Calculated properties

Formula; Space group; System; Functional; Remark; Effective mass of electrons [mₑ]
KLaSn2O6; Imm2; -; r2SCAN+D3(BJ); -; 0.38
Cu2PbSe2SiTe2; C2, monoclinic; -; optB86b-vdW+U; -; 0.23
GePb5Te6; C2/m, monoclinic; -; HSE06; doubtful; 0.14
BaBiNbO6; P312, trigonal; -; PBEsol+U; -; 0.49
Ba2Ga2TaNbO10; P-1; -; r2SCAN+D3(BJ); -; 1.01
Al2SbAs; P-4m2; 1 + 1 superlattice; LDA; -; 0.13
Be2MgS5Zn2; R3m, rhombohedral; -; PBEsol; doubtful; 0.43
C5Si4Ti; Imm2, orthorhombic; -; PBEsol; -; 0.38
Ag2La2SSe5Sr2; C2/m, monoclinic; -; PBEsol+D3(BJ); -; 0.41
Cd2HgS2Te; I-4m2, tetragonal; -; AK13; -; 0.19
B7NSb6; R3, rhombohedral; -; r2SCAN; -; 0.34
GeS8Si3; I-42m, tetragonal; -; rVV10; -; 0.42
AgHgAsO4; I-4; -; r2SCAN; -; 0.39
BeCdS4Zn2; I-42m, tetragonal; -; LDA; -; 0.21
Fe2O6Sr; P-31m, trigonal; -; r2SCAN; "not the ground state; doubtful"; 1.85
HfMgO6Sc2; R3, rhombohedral; -; vdW-DF-C09; doubtful; 2.21
AgLaSeSrTe2; Cmcm, orthorhombic; -; HISS+SOC; -; 0.54
Cl2I4K2Zr; C2/m, monoclinic; -; r2SCAN; doubtful; 1.28
Ca2HgO3; R-3m; -; r2SCAN; doubtful: two programs disagree under PBEsol; 0.89
F6In2Zr; P-3m1, trigonal; -; r2SCAN; -; 0.60
As2CaZn2; P-3m1, trigonal; (0001) plane strained biaxially by -1%; LDA; doubtful; 0.21
Pb3SSe3Sn; Cm, monoclinic; -; r2SCAN+rVV10; doubtful: the gap is so narrow that the bands may be inverted; 0.12
Mg2Cd2ZnSe5; Imm2; -; r2SCAN; -; 0.16
lithium zinc arsenide (LiZnAs); P4/nmm, tetragonal; -; LDA; -; 0.39
As4CdP4Zn3; P1, triclinic; -; LDA; -; 0.22
Hf2SSe5Sn; P3m1, trigonal; -; HSE06+D3(BJ); -; 0.41
AsBrZn2; P-4m2, tetragonal; -; r2SCAN; -; 0.14
BeCd3Se2Te2; Cmm2, orthorhombic; -; PBEsol; -; 0.10
BiC2O3; C2/m, monoclinic; -; LDA; -; 1.43
O6Sc2SiZn; R3, rhombohedral; -; HLE16; -; 2.97
Al2InN4Y; I-4, tetragonal; -; LDA; -; 0.25
barium indate (Ba2In2O5); C2/m, monoclinic; -; EV93; -; 0.35